Simulation summary

r²SCAN predicts that CdTeO3 (Pnma, #62) has an atomic volume of 14.3 Å³ per atom. r²SCAN, for the best-conducting or the mean polarisation predicts that SrMgAu (Pnma) has a lowest plasmon resonance energy (max-conductivity or avg. polarization) of 4.26 eV. r²SCAN+rVV10 predicts that LiAgZnS2 (P2/m) has a net magnetization of 0.00 μ_B/atom. PBEsol, Reuss's bound at 300 K gives GaSn8Ge (P1) a PBEsol-calculated K_Reuss at room temperature of 42.7 GPa. r²SCAN+rVV10 predicts that KBSe2 (Fddd) has a mass density of 3.50 g/cm³, an energy above the convex hull of competing phases of 46 meV/atom and a cohesive energy of 3.87 eV/atom. r²SCAN gives MgIn2F4 (I4/mmm, #139) a net magnetization of 0.00 μ_B/atom. r²SCAN+rVV10 predicts that AgI (F-43m) has a net magnetization of 0.00 μ_B/atom. HSE predicts that RbInO2 (R-3m) has a calculated direct band gap of 3.82 eV, a mass density of 6.23 g/cm³ and an energy above the convex hull of competing phases of -27 meV/atom. r²SCAN gives CsNaPO3F (P2_1/m, #11) a net magnetization of 0.00 μ_B/atom. r²SCAN's bands fitted to HSE06's (with spin-orbit coupling) predicts that CdZnTe2 (P-4m2) (temperature: 300, bands: hse06, carriers: electrons, doping: 19) has a band gap used in the calculation (HSE06 with spin-orbit coupling) of 1.51 eV. r²SCAN predicts that Zn2PI (P-4m2, #115) has a mass density of 4.71 g/cm³, an energy above the convex hull of competing phases of 28 meV/atom and a cohesive energy of 2.32 eV/atom. r²SCAN+rVV10 predicts that Sr2AsI (R-3m, #166) (remark: without LO-TO splitting) has a highest optical phonon frequency at Γ of 156 1/cm. r²SCAN gives NaCdBi (F-43m, #216) a mass density of 6.63 g/cm³, an energy above the convex hull of competing phases of 43 meV/atom, a cohesive energy of 1.79 eV/atom and a density of states at the Fermi energy of 0.01 per eV per atom. r²SCAN+rVV10 gives LiAgI2 (I-42d, #122) a formation energy of -0.80 eV/atom. r²SCAN gives CaCuN (Pnma, #62) a net magnetization of 0.00 μ_B/atom. r²SCAN gives BaCu2As4 (I4/mmm, #139) (non-spin-polarized) a mass density of 5.92 g/cm³, a cohesive energy of 3.44 eV/atom and a density of states at the Fermi energy of 0.26 per eV per atom. r²SCAN+rVV10 gives CsGaSe2-mC16 a mass density of 4.50 g/cm³ and a cohesive energy of 3.46 eV/atom. PET-OMat, anharmonic (SCPH), static frequency at 300 K, on a structure that the potential relaxed and DFT didn't predicts that Ca3GeO (P-62c, #190) (temperature: 300) has a static SCPH frequency of the lowest zone-center optical mode at room temperature using an MLIP of 21 1/cm. PBEsol, Reuss's bound at 300 K gives Hf4Zr4N (P-3m1, #164) a PBEsol-calculated K_Reuss at room temperature of 117 GPa. r²SCAN predicts that Li2SeO4·H2O (P1) (remark: without LO-TO splitting) has a highest optical phonon frequency at Γ of 3712 1/cm. r²SCAN+rVV10 gives LiY3SiSe6S (P21) an atomic volume of 22.4 Å³ per atom. PBEsol's bands and phonons, by Fröhlich's formula gives PbFCl-type CaHCl a Fröhlich α (greater of the electron and hole values) of 9.4. PBEsol, for the best-conducting or the mean polarisation predicts that Th2MgTe (Fm-3m, #225) (wavelength: 633, thickness: 10) has a lowest plasmon resonance energy (max-conductivity or avg. polarization) of 13.85 eV. HSE gives Ba2NdGaO5 (P2_1, #4) (remark: 4f levels left out) a calculated direct band gap of 5.01 eV.